Calculated properties

Within ωB97M-V/C-PCM//B3LYP-D4, the aqueous cleavage of the Si-C bond of SiF3-CH2SiH3 (a cluster model of SiC or SiCO) by water (helped by NH3) (3 additional explicit water molecules, 1 M etchant, associative mechanism) (remark: this method missed its lab check) is found to have a ΔG(separated reactants → reactant complex) at 25 °C of 39.5 kJ mol⁻¹, a Gibbs energy of activation for TS1 measured from the separated reactants (Si-O formation and H transfer, 25 °C) of 37.0 kJ mol⁻¹, a free energy of the adduct intermediate relative to the isolated reactants at 25 °C of -11.3 kJ mol⁻¹, a free-energy barrier height of TS2 vs. free reactants (Si–O made, Si–C broken, H transferred), 25 °C of 121.4 kJ mol⁻¹ and a free energy of the product complex with respect to the isolated reactants at 25 °C of -111.8 kJ mol⁻¹.

Within harmonic transition-state theory on rev-vdW-DF2, the reaction Ru(C2H5)Cp(CO)2* → Ru(cyclo[CCHCHCHCH])(C2H5)(CO)2* + H* on Ru(0001) precovered with 7.5 NH per nm² (surface cell area 1.59 nm²) (remark: this method missed its lab check on clean surfaces' barriers; the layer has a lower arrangement that the search missed; may be too fast, as any rise to the separated fragments isn't counted) is found to have a log10 of the forward rate constant in s⁻¹ at 200 °C of 8.2, a log10 of the forward rate constant in s⁻¹ at 300 °C of 8.9, a log10 of the forward rate constant in s⁻¹ at 400 °C of 9.4 and a log10 of the reactive sticking coefficient at 300 °C, neglecting site blocking by the layer of 0.0.

H$_2$ + F → HF + H, all adsorbed, on Si-terminated HfSi(210) (axes b < c < a) was studied in RPBE//rev-vdW-DF2 (remark: not checked against measurements), where its reaction energy relative to isolated adsorbed species, without coadsorbate interactions equals 1.32 eV.

a bilayer of GaSe-type GaInSe2 (Se-Ga-In-Se from the bottom) on ZrSe2 sliding from AbC AbbA to AbC BccB stacking (sites lettered from the bottom, anions in capitals, strained to a common lattice) was studied in r2SCAN+rVV10 (remark: not checked against measurements), where its interlayer binding energy (in AbC AbbA stacking) equals 16.28 meV/Å², its sliding energy barrier per cell from AbC AbbA stacking equals 24.20 meV per unit cell, its ΔE$_{slide}$/A out of AbC AbbA stacking equals 1.903 meV/Å² and its ΔE$_{slide}$ out of AbC BccB stacking equals 8.10 meV per unit cell.

the redox couple [GeCl$_2$(OH)$_2$(H$_2$O)] + 2 H⁺ + 2 e⁻ ⇌ [GeCl$_2$(H$_2$O)] + 2 H$_2$O (aq) was studied in r2SCAN-D4/SMD//B3LYP-D4 with 12 explicit outer waters (remark: the method's mean absolute error on like measurements is 0.30 V), where its E°_red (vs. SHE) equals -0.16 V.

Within LAK on r2SCAN geometries, an O atom (bonded to 3 Ga; 3.70 Å from the defect) at interstitial H (charge +1; as a hydroxyl; nearest metals Ga at 2.3 Å, Ga at 2.5 Å, Ga at 2.6 Å, Ga at 3.0 Å and Ga at 3.2 Å) in amorphous In-Ga oxide (In:Ga = 1:5) (remark: such values missed their lab check; a learned potential made the glass) is found to have a ¹⁷O NMR quadrupolar coupling parameter C_Q of 5.52 MHz.

Sn on the Mo site in 2H-MoTe$_2$ (P6$_3$/mmc, No. 194) (optimal growth conditions for doping, Sn at -0.58 eV and Mo at -0.92 eV on a chemical-potential scale where the pure elements are 0) was studied in r2SCAN+rVV10 with HSE06 band edges (remark: not checked against measurements), where its ΔE$_f$(q = +2) with the Fermi energy at the VBM equals 2.65 eV, its ΔE$_f$(q = +1) with the Fermi energy at the VBM equals 2.37 eV, its ΔE$_f$(q = 0) with the Fermi energy at the VBM equals 2.67 eV, its ΔE$_f$(q = -1) with the Fermi energy at the VBM equals 3.25 eV, its ΔE$_f$(q = -2) with the Fermi energy at the VBM equals 4.22 eV and its formation energy (E$_F$ = E$_g$/2) equals 2.66 eV.

Within DFT-r2SCAN, an N dangling bond (backed by two Si) with added OH near the interface of Si4O5N2 on Si(001) (4.5 Å into the amorphous Si4O5N2 from interface 2) (remark: one site in one model; the site was built around H, so may be tight; a lower structure may be missing; not checked against measurements) is found to have a passivation reaction energy (negative if exothermic) exchanging atoms with O$_2$ molecules and H$_2$ molecules at a Fermi level at mid-gap of Si of -1.34 eV and an energy change on passivation by H$_2$O, giving off 1/2 H$_2$, with the Fermi level at the centre of the silicon band gap (negative if energy is released) of 1.14 eV.

Within r2SCAN+rVV10, the etch step (*N)2(*NH)Si(NH2) + HCl(g) → (*N)2(*NH)SiCl + NH3(g) (HCl replacing NH2) on amorphous Si$_3$N$_4$ functionalized with NH$_2$ (4.3/nm²) and NH (4.3/nm²) (reaction site: Si, initial bonds to N: 1.71, 1.71, 1.81 and 1.85 Å, bond broken: 1.71 Å, cell area: 1.16 nm²) (remark: not checked against measurements; its edge-sharing tetrahedra may be unusually reactive; one patch of a glass that a learned potential made; one site of one small amorphous model; the surface is metastable, as it has a lower form) is found to have a relative energy of the separated products (separated reactants = 0) of -0.28 eV, an adsorbed product complex energy with respect to the isolated reactants of -0.82 eV and a desorption energy E$_{des}$ of the volatile product of 0.54 eV.

Within r2SCAN with a full core hole, an O atom (of a hydroxyl; neighbours Zn at 2.07 Å (which has 4 O), In at 2.12 Å (5 O); H at 0.974 Å; 0.97 Å from the defect) at interstitial H (charge +1; as a hydroxyl; nearest metals Zn at 2.4 Å, Zn at 2.5 Å, In at 2.6 Å, Ga at 2.6 Å and In at 2.7 Å) in amorphous InGaZnO_x (In/Ga/Zn molar ratio 1/3/2) (remark: such values missed their lab check; a learned potential made the glass) is found to have a change in oxygen K-edge X-ray absorption onset energy from that of the same atom without the defect of 1.44 eV and a defect-induced shift of the same atom's O K-edge absorption centroid of 0.35 eV.

An H atom (of a hydroxyl; nearest O at 0.970 and 2.41 Å; its O has Zn at 2.03 Å (which has 4 O), Zn at 2.07 Å (5 O), In at 2.35 Å (6 O)) at interstitial H (charge +1; as a hydroxyl; nearest metals In at 2.5 Å, Zn at 2.5 Å, Zn at 2.5 Å, Ga at 2.8 Å and Zn at 3.1 Å) in InGaZnO$_4$ with an amorphous structure was studied in HSE06 on r2SCAN geometries (remark: such values missed their lab check, which had only other elements; a learned potential made the glass), where its ²H quadrupole coupling constant C_Q equals 0.291 MHz and its electric field gradient asymmetry parameter equals 0.02.

Within HISS, substitutional N on an O site near the amorphous HfO$_2$/amorphous In$_3$GaZn$_2$O$_8$ interface (d = 2.6 Å from interface 1 into a-In$_3$GaZn$_2$O$_8$, first shell 3 In / 1 Zn) (remark: one site in one model; a metastable level in HSE06; the glass itself may hold the carrier; includes a wider rearrangement of the stack; not converged with the cell's size; its depth differs with its charge; the same calculation in HSE06 missed its lab check) is found to have an E$_t$ − E$_v$ (+4/+3), a-In$_3$GaZn$_2$O$_8$ of 2.65 eV and an E$_t$ − E$_v$ (+3/+2), a-In$_3$GaZn$_2$O$_8$ of 2.64 eV.